* CoIr<sub>3</sub>(100) surface in Imm2, 6.7-Å-thick slab: HSE12s (remark: doubtful: it includes the strain energy of another functional's geometry) surface energy 2.95 J/m2
* CdSnO<sub>3</sub> (cadmium metastannate) in P2<sub>1</sub>/m: DFT (PBEsol) bulk modulus 109 GPa; vs observed: CdSnO3 (phase not stated): bulk modulus = 185 GPa